DFT results

At the r2SCAN+rVV10 level, an unsupported (110) nanosheet comprising 8 cationic layers of orthorhombic Pca21-ZrO2 (polar axis c, bare) (remark: not checked against measurements) shows a mean cation q_Bader (cation layer 1 from the surface, two-face average) of 2.59 e, a mean cation q_Bader (cation layer 2 from the surface, two-face average) of 2.67 e, a mean cation q_Bader (cation layer 3 from the surface, two-face average) of 2.68 e and a mean cation q_Bader (cation layer 4 from the surface, two-face average) of 2.68 e.

At the r2SCAN+rVV10 level, a substrate-free Hf0.5Zr0.5O2 film 6 cation layers thick, cut parallel to the (010) plane of the monoclinic P21/c crystal (Hf and Zr in alternate planes, with 1 × (3 O replaced by 2 N) on each face per 27 Å² cell) (remark: not checked against measurements) shows a layer-averaged cation Bader charge (cation layer 1, numbered from the side with the higher vacuum level) of 2.48 e, a layer-averaged cation Bader charge (cation layer 2, numbered from the side with the higher vacuum level) of 2.54 e, a layer-averaged cation Bader charge (cation layer 3, numbered from the side with the higher vacuum level) of 2.66 e, a layer-averaged cation Bader charge (cation layer 4, numbered from the side with the higher vacuum level) of 2.66 e, a layer-averaged cation Bader charge (cation layer 5, numbered from the side with the higher vacuum level) of 2.59 e and a layer-averaged cation Bader charge (cation layer 6, numbered from the side with the higher vacuum level) of 2.38 e.

According to r2SCAN+rVV10, an unsupported (001) nanosheet comprising 6 cationic layers of orthorhombic Pca21-HfO2 (polar axis c, with 1 × (NH2⁻ added on the positive face and H⁺ added on the negative face) per 26 Å² cell) (remark: not checked against measurements) has a mean cation q_Bader (cation layer 1 from the +P face) of 2.60 e, a mean cation q_Bader (cation layer 2 from the +P face) of 2.66 e, a mean cation q_Bader (cation layer 3 from the +P face) of 2.66 e, a mean cation q_Bader (cation layer 4 from the +P face) of 2.66 e, a mean cation q_Bader (cation layer 5 from the +P face) of 2.66 e and a mean cation q_Bader (cation layer 6 from the +P face) of 2.62 e.

At the r2SCAN+rVV10 level, a free-standing (001) film of 6 cation layers cut from anatase (I41/amd) TiO2 (2×2 cell, with 3 × (O replaced by 2 F) on each face per 57 Å² cell) (remark: not checked against measurements) shows a mean cation q_Bader (cation layer 1 from the surface, two-face average) of 2.41 e, a mean cation q_Bader (cation layer 2 from the surface, two-face average) of 2.36 e and a mean cation q_Bader (cation layer 3 from the surface, two-face average) of 2.36 e.